Calculated properties

GeSnO2 [P4mm], on the lattice of CdSnO2 by rev-vdW-DF2 → hole mass (harmonic mean over directions) 1.176 m_e
ScY2AlN4 [P4mm] by PBE (remark: doubtful: the gap is so narrow that the bands may be inverted) → hole mass (harmonic mean over directions) 0.401 m_e
orthorhombic tantalum(V) oxide [Pmmn] by PBE → hole mass (harmonic mean over directions) 2.308 m_e
orthorhombic CdSn2O5 [Cmcm] by revTPSS (remark: doubtful) → hole mass (harmonic mean over directions) 1.270 m_e
rhombohedral InGaAl2O6 [R3], ε_biax = +1.6% in the (0001) plane, all other strains zero by PBE (remark: doubtful) → hole mass (harmonic mean over directions) 1.832 m_e
tetragonal BaPbSn2O6 [P4/mmm], +3.6% shear deformation between [100] and [001] by PBEsol (remark: doubtful) → hole mass (harmonic mean over directions) 1.173 m_e
cinnabar (mercuric sulfide), ε_biax = -3% in the (0001) plane, all other strains zero by r2SCAN → hole mass (harmonic mean over directions) 1.339 m_e
orthorhombic YScInN3 [Pmmm] by PBE (remark: doubtful) → hole mass (harmonic mean over directions) 0.650 m_e
tetragonal LiBaGaP2 [I-4m2], ε_[001] = -2%, uniaxial by GLLB-SC → hole mass (harmonic mean over directions) 0.314 m_e
zincblende indium(III) phosphide by LDA (remark: doubtful: the gap is so narrow that the bands may be inverted) → hole mass (harmonic mean over directions) 0.052 m_e [expt.: hole mass = 0.6 m_e (298 K, density-of-states)]
RuO4 [C2/c], at 6 GPa by r²SCAN+D3(BJ) → hole mass (harmonic mean over directions) 1.544 m_e
monoclinic In2GeHfO7 [Cm] by LDA (remark: doubtful) → hole mass (harmonic mean over directions) 2.963 m_e